Simulation summary

cubic radium thallium tantalum oxide (Ra2TlTaO6) (Fm-3m, no. 225), (110) face, 9.0 Å film / hybrid DFT (HSE06) / calculated band gap 1.75 eV
trigonal tantalum aluminum nitride (TaAlN2) (P3m1, no. 156), (11-20) face, 9.3 Å film / hybrid DFT (HSE06) (remark: doubtful) / calculated band gap 0.54 eV
ThCu2P2 (P-3m1) / DFT (PBEsol) / calculated band gap 0.00 eV
cubic Mn-Ru-Sn compound Mn2RuSn (F-43m, no. 216), (110) face, 8.6 Å film / DFT (r2SCAN) / calculated band gap 0.00 eV
TaMn (Pm-3m), (110) surface, 8.6 Å film / HISS / calculated band gap 0.00 eV
hexagonal zirconium titanium nitride (ZrTi2N3) (P-62c, no. 190) / DFT (r2SCAN) / calculated band gap 0.00 eV
tetragonal Ta-Ni compound Ta8Ni (I4/mmm, no. 139), (110) face, 13.5 Å film / DFT (r2SCAN) / calculated band gap 0.00 eV
triclinic Ba-Ni-Ga compound BaNi3Ga2 (P-1, no. 2), (100) face, 8.2 Å film / vdW-DF / calculated band gap 0.00 eV
Ta-Au-Cu compound TaAu2Cu, (110)-oriented slab, about 8 Å thick, with Li for the outermost Au / DFT (PBEsol) / calculated band gap 0.00 eV
monoclinic Cd4Mg2S2TeSe3 (C2, no. 5) / DFT (r2SCAN) / calculated band gap 0.48 eV
orthorhombic Au-Sn-Bi compound Au2SnBi (Pmmn, no. 59), (100) face, 11.0 Å film / vdW-DF3-opt1 / calculated band gap 0.00 eV
MoB (I41/amd), (100) surface, 4.7 Å film / hybrid DFT (HSE06) / calculated band gap 0.00 eV [observed: bulk MoB (α, I41/amd): band gap = 0 eV (metallic, no gap)]